Calculated properties

With GGA-PBEsol, we obtain for a 2D form of indium monosulfide (in-plane uniaxial ε = -0.75%, ⊥ shortest lattice translation) an E_strained − E_unstrained of 0.476 meV atom⁻¹ and a σ2D (uniaxial, tensile positive) of -0.437 N/m.

With PET-OMat-S (machine-learned potential), we obtain for MgSc2Ga2 (P4/mbm) (biaxially strained by +1.5% in the (001) plane) (remark: doubtful: it relaxed to a cell whose proportions differ from the given one's by over 8%) an E_strained − E_unstrained of 2.208 meV atom⁻¹ and a mean biaxial stress (tension positive) of 1.159 GPa.

With PET-OMat-S (machine-learned potential), we obtain for Ag3Cu3Sn2 (Pm) (uniaxial [001] strain of -1.6%) an E_strained − E_unstrained of 0.630 meV atom⁻¹ and an axial stress under uniaxial loading (tensile positive) of -0.765 GPa.

With LDA, we obtain for willemite-II Si3N4 (I-43d) (-2% uniaxial strain along [111]) an E_strained − E_unstrained of 6.374 meV atom⁻¹ and an axial stress under uniaxial loading (tensile positive) of -10.59 GPa.

With SevenNet-l3i5+D3(BJ) (machine-learned potential), we obtain for magnesium oxide (P42/mnm) (uniaxial [001] strain of +2%) an E_strained − E_unstrained of 1.602 meV atom⁻¹ and an axial stress under uniaxial loading (tensile positive) of 2.036 GPa.

With GGA-PBE, we obtain for Zr2Nb3CN4 (Immm) (biaxially strained by -1% in the (001) plane) an E_strained − E_unstrained of 3.636 meV atom⁻¹ and a mean biaxial stress (tension positive) of -4.928 GPa.

With MACE-MPA-0 (machine-learned potential), we obtain for Ga3AlO6 (R3) (biaxially strained by -1% in the (0001) plane) an E_strained − E_unstrained of 2.835 meV atom⁻¹ and a mean biaxial stress (tension positive) of -4.783 GPa.

Calculations on Fe4PtNi3 (C2/m) (biaxially strained by +1% in the (001) plane) with PET-OMat-S (machine-learned potential) yield an E_strained − E_unstrained of 2.769 meV atom⁻¹ and a mean biaxial stress (tension positive) of 3.608 GPa.

Calculations on BaTaO3 (Pm-3m) (-1% biaxial strain in the (111) plane) with MACE-MPA-0 (machine-learned potential) yield an E_strained − E_unstrained of 2.084 meV atom⁻¹ and a mean biaxial stress (tension positive) of -2.382 GPa.

Calculations on In2AlGaO6 (R3) (+2% biaxial strain in the (0001) plane, other dimensions held) with PET-OMat-S (machine-learned potential) yield an E_strained − E_unstrained of 11.99 meV atom⁻¹ and a mean biaxial stress (tension positive) of 8.267 GPa.

With GGA-PBEsol, we obtain for Ruddlesden-Popper Sr2TiO4 (I4/mmm) (-0.75% biaxial strain in the (100) plane) an E_strained − E_unstrained of 1.439 meV atom⁻¹ and a mean biaxial stress (tension positive) of -2.315 GPa.

Calculations on 2H-lead iodide (P-3m1) (biaxially strained by -2.4% in the (0001) plane) with SevenNet-l3i5+D3(BJ) (machine-learned potential) yield an E_strained − E_unstrained of 3.816 meV atom⁻¹ and a mean biaxial stress (tension positive) of -0.627 GPa.

Calculations on CaH12O6Br2 (P321) (uniaxial [0001] strain of -1%) with GGA-PBEsol yield an E_strained − E_unstrained of 0.202 meV atom⁻¹ and an axial stress under uniaxial loading (tensile positive) of -0.297 GPa.

With GGA-PBEsol, we obtain for Cu2O (Pn-3m) (+1.5% biaxial strain in the (001) plane) an E_strained − E_unstrained of 0.719 meV atom⁻¹ and a mean biaxial stress (tension positive) of 0.649 GPa.

With CHGNet 0.3.0 (machine-learned potential), we obtain for BiInGa2O6 (R3) ([1-100], [0001] shear strain component = +1.2%) an E_strained − E_unstrained of 0.247 meV atom⁻¹ and a shear stress of 0.506 GPa.

Calculations on Sc4Al3N7 (R-3m) (+1% biaxial strain in the (0001) plane) with MACE-MPA-0+D3(BJ) (machine-learned potential) yield an E_strained − E_unstrained of 3.344 meV atom⁻¹ and a mean biaxial stress (tension positive) of 5.288 GPa.

Calculations on B2 PtAl (Pm-3m) (-0.75% biaxial strain in the (001) plane) with PET-OMAD-S (machine-learned potential) yield an E_strained − E_unstrained of -0.302 meV atom⁻¹ and a mean biaxial stress (tension positive) of 0.333 GPa.

Calculations on In2GaSb3 (Imm2) (-4.5% strain along the [010] axis, no transverse cell relaxation) with PET-MAD-S 1.6 (machine-learned potential) yield an E_strained − E_unstrained of 17.77 meV atom⁻¹ and an axial stress under uniaxial loading (tensile positive) of -3.933 GPa.

Calculations on W3Mo (P2/m) (-1.5% uniaxial strain along [100]) with SevenNet-l3i5 (machine-learned potential) yield an E_strained − E_unstrained of 2.655 meV atom⁻¹ and an axial stress under uniaxial loading (tensile positive) of -3.551 GPa.

Calculations on Hf2Zr3O10 (R-3m) (+3% biaxial strain in the (11-20) plane, other dimensions held) with GGA-PBE (remark: doubtful) yield an E_strained − E_unstrained of 30.83 meV atom⁻¹.

Calculations on Cd3Se2Te (Cmc21) (-2.4% uniaxial strain along [100]) with r²SCAN yield an E_strained − E_unstrained of 2.359 meV atom⁻¹ and an axial stress under uniaxial loading (tensile positive) of -1.028 GPa.

With rigid-ion Morse (force field), we obtain for magnesium metagermanate (C2/m) (biaxially strained by +1% in the (001) plane) an E_strained − E_unstrained of 1.752 meV atom⁻¹ and a mean biaxial stress (tension positive) of 2.525 GPa.

Calculations on IrPt3Si4 (Pm) (biaxially strained by -0.75% in the (001) plane) with MACE-MPA-0 (machine-learned potential) yield an E_strained − E_unstrained of 1.597 meV atom⁻¹ and a mean biaxial stress (tension positive) of -2.289 GPa.

With PET-MAD-S 1.6 (machine-learned potential), we obtain for MgTi11Si8 (P4/m) (+1.6% biaxial strain in the (001) plane, other dimensions held) an E_strained − E_unstrained of 7.564 meV atom⁻¹ and a mean biaxial stress (tension positive) of 4.795 GPa.